HSE gives HfTa₃C₃ (R3m, #160) a density of states within about 0.4 eV of the Fermi level of 0.320 states/eV per atom. GGA-PBEsol predicts that URhIn (P6̄2m, #189) has a density of states within about 0.2 eV of the Fermi level of 1.988 states/eV per atom, a spin polarisation near the Fermi level of 57.83 % and a largest spin moment on one atom of 1.710 μB. HSE gives a nanosheet of Ag₂TcI₆ (R3̄, #148) (1 layer thick) (remark: doubtful: it includes the strain energy of another functional's geometry) a formation energy of -0.20 eV per atom. DFT-LDA gives a Pt(Ir) center in CaIr₂Ge₂ (I4/mmm, #139) (1 out of 10) a density of states within about 0.4 eV of the Fermi level of 0.309 states/eV per atom. DFT-LDA predicts that Au substituting for Ni (6-fold site) in ZrNiAl (P-62m) (16.7% Au) has a density of states within about 0.4 eV of the Fermi level of 0.669 states/eV per atom. GGA-PBEsol gives an As(P) center (site 3 of 4) in ordered In₀.₁₂₅Ga₀.₈₇₅P (Amm2, #38) (1 out of 16) a substitution energy of 0.20 eV. HSE predicts that a S(O) center (site 3 of 7) in dipotassium dimolybdate (P1̄, #2) (1 out of 28) has a lattice constant a of 7.187 Å, a lattice constant b of 7.370 Å, a lattice constant c of 7.745 Å, a mean distance from the doped site to its nearest neighbour of 2.186 Å and a change in volume per atom of 2.978 %. r²SCAN predicts that MnCuGa (P63/mmc) has a formation energy of -0.19 eV per atom. PET-OMAD-S (machine-learned potential) predicts that CsLuTe₂ (R3̄m, #166) has a volume of 37.0 Å³ per atom. RPA@PBEsol gives Mn2VSi (F-43m) (remark: doubtful: it includes the strain energy of another functional's geometry) an energy of mixing from Mn3Si and V3Si in the Fm-3m structure of 132.3 meV/atom. LAK predicts that Bi substituting for Mg in AlB2-type MgB2 (P6/mmm) (1 in 8) (remark: doubtful: it includes the strain energy of another functional's geometry) has a substitution energy of 4.39 eV. DFT-LDA predicts that a (112̄0)-oriented surface of Cu₃Al₄ (R3m, #160) (4.1 Å thick) (remark: doubtful: it includes the strain energy of another functional's geometry) has a surface energy of 1.36 J/m².